{"compound": "a-InGaZnO₄ at a low density of 5.24 g/cm³", "system": "Zn atom (bonded to 4 O; 3.24 Å from the defect) at an O vacancy holding one H (charge +1; as H on metal; the missing O was bonded to 1 In, 1 Ga and 1 Zn; nearest metals Ga at 1.5 Å, Zn at 2.4 Å, In at 3.3 Å, Zn at 3.4 Å and Zn at 3.4 Å)", "method": "HSE06 on r2SCAN geometries", "remark": "such values missed their lab check; a learned potential made the glass", "C_Q(⁶⁷Zn) [MHz]": 28.5}